## InSn3Ge11C3 in P1, far pair
r2SCAN meta-GGA results
shortest distance between the two In atoms: 4.272 Å

## Al9Ga13In2N15P9 in Cm, middle pair
r2SCAN meta-GGA results
shortest distance between the two In atoms: 4.023 Å

## InGa5AlSb7 in Cm, close pair
HSE06 hybrid DFT results
shortest distance between the two In atoms: 4.386 Å

## Pd16In2Ti9 in Cm, close pair
r2SCAN meta-GGA results
shortest distance between the two In atoms: 2.794 Å

## Ag4Cu2Al7In in Cm, far pair
r2SCAN meta-GGA results
shortest distance between the two In atoms: 4.947 Å